MoPt2-type Ni2V(001) surface, 15.0 Å film
functional: PBE
remark: doubtful: it includes the strain energy of another functional's geometry
surface energy per unit area: 2.94 J/m2

BiGaIrNi(100) surface (Pmn2_1), 7.8 Å film
functional: r²SCAN
surface energy per unit area: 0.96 J/m2

PtSn4(110) surface (Ccce), 8.5 Å film
functional: PBEsol
remark: doubtful: it includes the strain energy of another functional's geometry
surface energy per unit area: 0.69 J/m2

MnP-type PdGe (Pnma), (010) surface, 5.4 Å film
functional: PBEsol
remark: doubtful: it includes the strain energy of another functional's geometry
surface energy per unit area: 1.23 J/m2

Zr2SiGe (Pmn21), (100) surface, 9.6 Å film
functional: PET-MAD-S 1.6 (machine-learned potential)
surface energy per unit area: 1.77 J/m2

lutetium oxyfluoride(0001) surface (R-3m), 12.4 Å film
functional: LAK
remark: doubtful: it includes the strain energy of another functional's geometry
surface energy per unit area: 1.15 J/m2

PdPtSi2(100) surface (Pmn2_1), 5.3 Å film
functional: PBE
remark: doubtful: it includes the strain energy of another functional's geometry
surface energy per unit area: 1.56 J/m2

RuB2 (Pmmn), (100) surface, 5.7 Å film
functional: r²SCAN
surface energy per unit area: 2.65 J/m2

Co3Pd (Imm2), (100) surface, 5.1 Å film
functional: PBE
remark: doubtful: it includes the strain energy of another functional's geometry
surface energy per unit area: 2.39 J/m2

Sc2InN3 (Immm), (001) surface, 19.2 Å film
functional: PBEsol
surface energy per unit area: 2.75 J/m2

rock salt strontium oxide(001) surface (Fm-3m), 15.6 Å film
functional: LAK
remark: doubtful: it includes the strain energy of another functional's geometry
surface energy per unit area: 0.64 J/m2

InN4ScY2(11-20) surface (R3m), 8.4 Å film
functional: PET-MAD-S 1.6 (machine-learned potential)
surface energy per unit area: 2.30 J/m2

thorium digermanide(110) surface (I4_1/amd), 7.1 Å film
functional: PET-MAD-S 1.6 (machine-learned potential)
surface energy per unit area: 0.82 J/m2

Hg2MgSTe2(100) surface (Imm2), 8.9 Å film
functional: r²SCAN
remark: doubtful: it includes the strain energy of another functional's geometry
surface energy per unit area: 0.25 J/m2

L12 MnPt3(111) surface (Pm-3m), 11.3 Å film
functional: PBE
surface energy per unit area: 1.64 J/m2

GeMoSi5W2(010) surface (Cm), 4.6 Å film
functional: PET-MAD-S 1.6 (machine-learned potential)
surface energy per unit area: 2.13 J/m2

Ge3C (P-6m2), (11-20) surface, 5.4 Å film
functional: PET-OMat-S (machine-learned potential)
surface energy per unit area: 0.23 J/m2

cobalt aluminide(11-20) surface (P-6m2), 8.1 Å film
functional: LDA
remark: doubtful: it includes the strain energy of another functional's geometry
surface energy per unit area: 2.42 J/m2

AlAsGa3P3(11-20) surface (R3m), 3.9 Å film
functional: PET-OMAD-S (machine-learned potential)
surface energy per unit area: 0.70 J/m2

orthorhombic NiGe (Pnma), (001) surface, 8.8 Å film
functional: PET-OMat-S (machine-learned potential)
surface energy per unit area: 1.24 J/m2

Ni4Pt(100) surface (C2/m), 3.6 Å film
functional: EAM (force field)
surface energy per unit area: 2.38 J/m2

GeSi2C2Sn (Cm), (010) surface, 6.9 Å film
functional: PBE
surface energy per unit area: 1.20 J/m2

Ga4InP5(010) surface (Cm), 5.8 Å film
functional: LDA
remark: doubtful: it includes the strain energy of another functional's geometry
surface energy per unit area: 0.97 J/m2

Ge2NOP(010) surface (Cc), 9.3 Å film
functional: PBEsol
surface energy per unit area: 0.95 J/m2